Calculated properties

[DFT (PBEsol)] ordered Sc0.625Al0.375N [No. 99], Vac_Sc⁰ defect (site 1 of 4), 32-atom cell, from the pure elements (remark: doubtful): formation energy = 9.30 eV
[DFT (PBEsol)] Mg2PtSn (110) [No. 123], 4.4 Å film: workfunction = 3.93 eV
[vdW-DF2] LaRuSi2 (010) [No. 11], 8.2 Å film: mean density of states in a window of roughly ±0.2 eV centred on EF = 0.600 states/eV per atom
[r2SCAN meta-GGA] CoPd2Ni2 [No. 139], Vac_Pd⁰ defect, 25-atom cell: average nearest-neighbor outward relaxation at the defect site = -0.047 Å, maximum host-atom displacement = 0.127 Å
[DFT-LDA] MgSc2Ni [No. 123]: mean density of states in a window of roughly ±0.2 eV centred on EF = 0.800 states/eV per atom, average Fermi velocity = 3.267 10⁵ m/s
[DFT (PBEsol)] Hf8C4N [No. 166]: average volume per atom = 14.7 Å³ per atom
[HSE06 hybrid DFT] TlAlF4 [No. 15], Vac_F⁰ defect (1-fold site), 24-atom cell: calculated widest DOS gap near the Fermi level EF = 4.001 eV, calculated highest occupied to lowest unoccupied eigenvalue gap = 0.000 eV
[DFT (PBEsol)] AuSn4Sb (001) [No. 15], 5.9 Å film: surface energy σ = 0.31 J/m2
[r2SCAN meta-GGA] MgYPdAg (110) [No. 216], 16.8 Å film: workfunction = 3.36 eV
[optB88-vdW] Pd2In3 [No. 164], Mn_Pd defect, 1 in 12 (remark: doubtful): mean density of states in a window of roughly ±0.4 eV centred on EF = 0.377 states/eV per atom, degree of spin polarisation around EF = -10.54 %
[DFT-LDA] V5Mo4 [No. 139], N_i⁰ defect, 27-atom cell, Mo-rich (remark: doubtful: it includes the strain energy of another functional's geometry): formation energy = -3.20 eV
[r2SCAN+rVV10] RuNi6Zn [No. 123], H_i⁰ defect, 32-atom cell, from the pure elements (remark: doubtful: it includes the strain energy of another functional's geometry): formation energy = -0.10 eV
[r2SCAN meta-GGA] Nb4IrPd3Si4 [No. 6], Vac_Si⁰ defect (site 4 of 4), 24-atom cell: mean density of states in a window of roughly ±0.4 eV centred on EF = 0.500 states/eV per atom
[r2SCAN meta-GGA] Ca4PdAg [No. 123]: a-axis lattice constant = 5.065 Å, lattice parameter c = 7.221 Å
[HSEsol] Ir7NiGe4 [No. 12]: mean density of states in a window of roughly ±0.4 eV centred on EF = 0.401 states/eV per atom
[DFT (PBEsol)] In3PAs2 [Pm], Te substituting for P (site 1 of 2), 1 in 4 (remark: doubtful): substitutional energy = 0.36 eV
[r2SCAN meta-GGA] Sn3Ge2Si7 [No. 8], Al_Sn defect (next to 3 Si and 1 Sn), 16.7% Al: mean density of states in a window of roughly ±0.4 eV centred on EF = 0.108 states/eV per atom
[rev-vdW-DF2] Pd3Se4 [No. 12] (remark: doubtful: it includes the strain energy of another functional's geometry): enthalpy of formation = -0.28 eV/atom
[r2SCAN+D3(BJ)-ATM] Na2Ti6O13 [No. 12], Vac_O⁰ defect (site 2 of 7), 42-atom cell: total spin moment ms of the cell = 2 μB, highest spin magnetic moment among all atomic sites = 0.371 μB
[DFT (PBEsol)] inverse Heusler Mn2FeAl [No. 216] (remark: doubtful): net spin moment = 0.26 μ_B/atom
[r2SCAN+D3(BJ)] ordered GaSe0.75S0.25 [No. 8]: enthalpy of formation = -0.71 eV/atom
[HSE06 hybrid DFT] In6N2P3As [P3m1], C substituting for N (site 2 of 2), 1 in 8 (remark: doubtful): total spin moment ms of the cell = 0.500 μB, highest spin magnetic moment among all atomic sites = 0.056 μB
[DFT (PBEsol)] BaAgCrTe3 (001) [No. 11], 9.5 Å film: net spin moment = 0.50 μ_B/atom
[DFT (PBEsol)] cubic inverse perovskite Ca3SiO, P_Si defect, 1 in 7: substitutional energy = -0.74 eV